S4 Se2 Sn2 Ti1 (P-3m1) / HSE06+D3(BJ) (remark: doubtful: it includes the strain energy of another functional's geometry) / formation energy -0.80 eV per atom
Mn2Cr3GaS8 (R-3m) / MACE-MPA-0 (machine-learned potential) (remark: not the ground state) / B_0 76 GPa